With LAK on r2SCAN geometries, we obtain for an In atom (neighbours O at 2.11, 2.18, 2.19, 2.19, 2.28 and 2.52 Å; nearest metal Zn at 3.03 Å; 4.16 Å from the defect) at interstitial H (charge 0; as H on metal; nearest metals Zn at 1.7 Å, In at 2.2 Å, Zn at 2.6 Å, Ga at 3.0 Å and Ga at 3.2 Å) in non-crystalline In–Ga–Zn oxide with [In]:[Ga]:[Zn] = 5:1:3 (remark: a learned potential made the glass; the structure isn't a minimum in HSE06; this form is never the stable one in HSE06) a net s spin on the atom (in its PAW sphere) of -0.001 electrons, a net p spin on the atom (in its PAW sphere) of 0.001 electrons and a net d spin on the atom (in its PAW sphere) of 0.000 electrons. With PBEsol + harmonic transition-state theory on rescaled r2SCAN geometries and vibrations, we obtain for B hopping between interstitial positions in Ir (iridium) (Fm-3m, cubic) (exposed to B$_{2}$H$_{6}$ and H$_{2}$ at 1 bar each, extrapolated from infinite dilution, ignoring compound formation) (remark: the same calculation in r2SCAN missed its lab check on diffusivities; beyond the dilute limit, so only a formal value) a log10 of the permeability in atoms/(m s) (800 °C) of 12.1. Calculations on the etch step (*O)2Si(OH)2 + HF(g) → (*O)SiF(OH)2 + *OH (HF breaking the Si-O back bond; once the site has reacted with 1 H2O) on amorphous SiO$_{2}$ surface with a coverage of 4.1 OH/nm² (four-coordinate Si site, Si-O = 1.61/1.63/1.63/1.63 Å in the initial state, 1.63 Å bond dissociates, 1.45 nm² periodic cell) with transition-state theory on RPBE//r2SCAN+rVV10 (remark: r2SCAN+rVV10 missed its lab check on barriers; one patch of a glass that a learned potential made; one site of one small amorphous model; the surface is metastable, as it has a lower form) yield a log10 of the rate of crossing the barrier in s⁻¹ (from the gas at 1 Torr, per free site, 25 °C) of -17.6, a log10 of the rate of crossing the barrier in s⁻¹ (from the gas at 1 Torr, per free site, 250 °C) of -9.2, a log10 of the rate of crossing the barrier in s⁻¹ (from the gas at 1 Torr, per free site, 600 °C) of -4.7, a log10 of the rate constant of crossing the barrier in s⁻¹ (from the adsorbed state, 25 °C) of -11.4 and a log10 of the rate constant of crossing the barrier in s⁻¹ (from the adsorbed state, 250 °C) of -1.4. With DFT (r2SCAN), we obtain for an O atom (bonded to 1 In, 2 Ga and 1 Zn; 2.92 Å from the defect) at an O vacancy (charge 0; the missing O was bonded to 3 Ga; nearest metals Ga at 1.5 Å, Ga at 1.7 Å, Ga at 2.6 Å, Ga at 3.4 Å and Zn at 3.4 Å) in amorphous In-Ga-Zn oxide (In:Ga:Zn = 1:2:1) (remark: not checked against measurements; a learned potential made the glass; with the core hole its sign may differ) an initial-state O 1s binding-energy shift (relative to its element's mean in the defect-free film) of 0.58 eV and an initial-state O 1s binding-energy shift (relative to the same atom without the defect) of -0.13 eV. With r2SCAN on r2SCAN+rVV10 geometries, we obtain for a surface Cu atom (bonded to 9 Cu, and to C and Cr of the adsorbate; level with the adsorbate-free surface's top heavy atom; one of 2 alike) beside reacted Cr(CO)6 (split into C5CrO5 (on Cu) and CO (on Cu)) on bare Cu(111) slab (at a coverage of 1.14/nm²) (remark: other products may be lower) a Bader charge of Cu (ground state) of -0.03 e and a Bader charge of Cu (with the core hole, counting its charge) of 0.48 e. With harmonic transition-state theory on r2SCAN+rVV10//rev-vdW-DF2, we obtain for SiF$_{3}$I(a) → SiF$_{3}$(a) + I(a) on CoSi(100)-Co/Si (remark: the same calculation in rev-vdW-DF2 missed its lab check on barriers; the slab's lower magnetic state isn't used) a log10 of the forward rate constant in s⁻¹ (200 °C) of 10.0, a log10 of the forward rate constant in s⁻¹ (300 °C) of 10.4, a log10 of the forward rate constant in s⁻¹ (400 °C) of 10.7, a log10 of the backward rate constant in s⁻¹ (300 °C, per site at unit coverages) of -1.6 and a log10 of the reaction probability per collision from the gas (300 °C) of 0.0. With ωB97M-V/SMD//B3LYP-D4, we obtain for the first transition state in the aqueous cleavage of the Si-O bond of Si(OSiH3)2F-OSiH3 (a cluster model of SiO2) by water (helped by ethylenediamine) (3 further explicit waters, etchant at 1 mol/L, associative path; at this point: Si-O forms and H transfer) a Si-O Wiberg bond order (bond to the leaving group) of 0.75, an intrinsic atomic orbital charge on the central Si of 1.95 e, an intrinsic atomic orbital charge on the leaving O of -1.01 e and a Si-O Wiberg bond order (forming bond) of 0.17. Calculations on the reaction NH2* → NH* + H* on Co/Si-terminated CoSi2(110) with r2SCAN+rVV10//rev-vdW-DF2 (remark: not checked against measurements) yield a reaction energy (each species adsorbed separately) of 0.04 eV. With r2SCAN+rVV10, we obtain for the etch step (*N)SnF3 + H2O(g) → *NH + SnF3(OH)(g) (H2O breaking the last Sn-N back bond; once the site has reacted with 2 HF; Sn in place of the reacting Si atom; the site also has a dative bond to *NH; the site also has a dative bond to *NH2) on β-Si$_{3}$N$_{4}$(0001) with surface group densities of 6.0 nm⁻² for NH$_{2}$ and 6.0 nm⁻² for NH (in-plane cell area of 1.50 nm²) a change in the cell's outward dipole (after the step, with any gaseous product gone, from the surface before the step) of 0.74 e Å. With PBEsol on r2SCAN geometries, we obtain for shear displacement of 1/2[1-11] across the (110) slip plane in Nb (columbium) (Im-3m, cubic) (3% tensile strain normal to the plane, including the work done against the constant normal stress) (remark: not checked against measurements) a unstable stacking fault energy (relaxed only along the normal) of 622 mJ/m². With DFT (PBEsol), we obtain for tetragonal P42/nmc HfO$_{2}$ with Fe substituting 6.25% of the cation sites and charge-compensating vacancies on 1.56% of the O sites (cell and ions relaxed to zero stress, single Hf$_{30}$Fe$_{2}$O$_{63}$ SQS cell) (remark: the same calculation in r2SCAN+rVV10 missed its lab check; the tetragonal cell is distorted, and is tetragonal only on average) an energy relative to the polar Pca21 phase of 25.3 meV per formula unit. With B2GP-PLYP-D3(BJ)//ωB97X-D3(BJ), we obtain for the gas-phase dissociative electron attachment e⁻ + Me2O → OCH3⁻ + CH3 (parent molecule: dimethyl ether) (remark: not checked against measurements) a thermochemical threshold energy at 0 K of 1.94 eV. With r2SCAN with semicore states, we obtain for an O atom (bonded to 1 In and 2 Zn at 1.85 to 2.04 Å) in amorphous InGaZnO4 of low density (5.24 g/cm³) (defect-free, quenched sample 4) (remark: such values missed their lab check; a learned potential made the glass) a quadrupole coupling C_Q of ¹⁷O of 4.37 MHz. Calculations on N(ads) on amorphous Al$_{2}$O$_{3}$, OH coverage 7.2 groups/nm² (surface coverage 0.90 /nm²) with rev-vdW-DF2//r2SCAN+rVV10 (remark: not checked against measurements; one small patch, and a learned potential made the glass; the surface is metastable, as it has a lower form; at best metastable, as a reacted form is lower in r2SCAN+rVV10; a bond of the surface opens) yield an adsorption energy (negative if bound) of -1.34 eV and an adsorption energy (against half a free N2 molecule) of 3.81 eV. Calculations on the reaction CCCC* → 2 C2* on Si-terminated tetragonal WSi2(112) with harmonic transition-state theory on rev-vdW-DF2 (remark: this method missed its lab check on barriers; the saddle has no imaginary mode on a rigid slab; the surface itself rearranges) yield a log10 of the forward rate constant in s⁻¹ (200 °C) of -5.3, a log10 of the forward rate constant in s⁻¹ (300 °C) of -2.0, a log10 of the forward rate constant in s⁻¹ (400 °C) of 0.4 and a log10 of the backward rate constant in s⁻¹ (300 °C, per site at unit coverages) of 5.1. Calculations on the reaction Hf(NEtMe)4 → C12H31HfN4* + H* (by C-H scission; Hf(NEtMe)4 = tetrakis(ethylmethylamido)hafnium) at a full inhibitor layer of bis(dimethylamino)dimethylsilane (bound by SiMe2(NMe2)2 → SiC4H12N* + C2H6N*; 1.3 per nm²) on W(110) (clean surface) (surface cell area 1.48 nm², p = 10 Pa) with transition-state theory on r2SCAN+rVV10 (remark: not checked against measurements; an unconfirmed saddle; with estimated vibrations) yield a Arrhenius activation energy of the reaction from the adsorbed state (250 °C) of 1.46 eV, a log10 of the prefactor of the reaction from the adsorbed state in s⁻¹ (250 °C) of 9.4, a log10 of the rate constant of the reaction from the adsorbed state in s⁻¹ (250 °C) of -4.7 and a log10 of the reaction probability per collision (250 °C) of -18.0. Calculations on N on O's site in amorphous In-Zn oxide (In:Zn = 2:1) (mean over sites, Fermi level at the conduction band minimum, against ½N2 and ½O2) with HSE06 (relaxed in HSE06) (remark: a learned potential made the glass; not checked against measurements, and a related check on crystals missed) yield a formation energy (charge +1) of 4.87 eV, a formation energy (charge 0) of 4.73 eV and a formation energy (charge -1) of 4.32 eV. With r2SCAN+rVV10 with HSE06 band edges, we obtain for the point defect Co$_{\mathrm{i}}$ in GeAsSe (Pnna, orthorhombic) (μ$_{i}$ = μ$_{i}$(pure element) for every species) (remark: a lower state may be missing; not checked against measurements) a formation energy with Fermi level in mid gap of 1.04 eV and a most stable charge with Fermi level in mid gap of 1 e. With harmonic transition-state theory on r2SCAN+rVV10//rev-vdW-DF2, we obtain for CH$_{3}$CH(CH$_{2}$)NCH(a) → CH$_{3}$CH(CH)NCH(a) + H(a) on CoAl(110)-Al/Co (remark: the same calculation in rev-vdW-DF2 missed its lab check on barriers; the slab's lower magnetic state isn't used) a log10 of the forward rate constant in s⁻¹ (200 °C) of 7.6, a log10 of the forward rate constant in s⁻¹ (300 °C) of 8.6, a log10 of the forward rate constant in s⁻¹ (400 °C) of 9.3 and a log10 of the backward rate constant in s⁻¹ (300 °C, per site at unit coverages) of 8.2. Calculations on the reaction AlH2(N(CH3)3)* → AlH(N(CH3)3)* + H* on Al/Ni-terminated NiAl(110) with harmonic transition-state theory on r2SCAN+rVV10//rev-vdW-DF2 (remark: the same calculation in rev-vdW-DF2 missed its lab check on barriers) yield a log10 of the forward rate constant in s⁻¹ (200 °C) of 12.0, a log10 of the forward rate constant in s⁻¹ (300 °C) of 12.3, a log10 of the forward rate constant in s⁻¹ (400 °C) of 12.4 and a log10 of the backward rate constant in s⁻¹ (300 °C, per site at unit coverages) of 11.1. Calculations on one NH3 molecule in organosilicate glass (SiCOH) with one methyl group to each Si (modelled as Si22C22O33H66) with r2SCAN on r2SCAN+rVV10 geometries (remark: not checked against measurements; the glass is a bond-switching model) yield a solution energy at the lowest site (from the free gas, negative if bound, median over 5 cells) of -0.22 eV. Calculations on 2H-MoSe$_{2}$ (P63/mmc) substitutionally doped with phosphorus to 5.0×10²⁰ cm⁻³ (1.56% of the selenium sites) (bulk layered host at its undoped r2SCAN+rVV10 lattice constants, regularly spaced neutral dopants, without spin-orbit effects) with r2SCAN on r2SCAN+rVV10 geometries (remark: not checked against measurements) yield a number of free holes per dopant of 1. Calculations on the point defect C$_{\mathrm{Ge}}$ in argutite (germanium(IV) oxide) with hybrid DFT (HSE06) yield an emission width at 300 K (electron capture at charge +1) of 0.77 eV. With detailed balance with unit sticking on RPBE//rev-vdW-DF2, we obtain for the MoBr$_{3}$ adsorbate on Mo(111) (remark: the same calculation in rev-vdW-DF2 missed its lab check on binding energies; some starts fell apart, so it may be short-lived) a log10 of the desorption rate constant in s⁻¹ (200 °C) of -40.5, a log10 of the desorption rate constant in s⁻¹ (300 °C) of -30.3 and a log10 of the desorption rate constant in s⁻¹ (400 °C) of -23.2.